Simulation summary

bare Si(100), with buckled dimers (p(2×2)) versus dried amorphous SiO2, with strained, exposed Si and 1.4 free OH per nm², initial uptake of Si2H6 with no inhibitor, precursor at 10 Pa
functional: transition-state theory on rev-vdW-DF2//r2SCAN+rVV10 (no better than guessing on published processes)
remark: this method missed its lab check on sticking probabilities; first steps on ideal surfaces, not a film's selectivity; one patch of a glass that a learned potential made; the limits are for a further step that takes 1 s or no time; the slab has a lower form; this approach missed its lab check on selectivity; uptake on dried SiO2 may be too low
lower bound of the base-10 logarithm of the relative uptake rate on bare silicon versus dried SiO₂ at 400 °C: 3.0
lower bound of the base-10 logarithm of the relative uptake rate on bare silicon versus dried SiO₂ at 500 °C: 1.4
lower bound of the base-10 logarithm of the relative uptake rate on bare silicon versus dried SiO₂ at 600 °C: 1.4
log10 uptake rate ratio (bare Si over dried SiO₂, 400 °C, upper bound): 4.3
log10 uptake rate ratio (bare Si over dried SiO₂, 500 °C, upper bound): 6.0
log10 uptake rate ratio (bare Si over dried SiO₂, 600 °C, upper bound): 6.7